Calculated properties

- WReSe₄ (Pmmn, no. 59), free-standing 2D crystal, 1 layer: r2SCAN+D3(BJ) work function 4.38 eV
- Ba₂Al (C2/m, no. 12), (010) surface, 6.8 Å film: vdW-DF2 work function 2.70 eV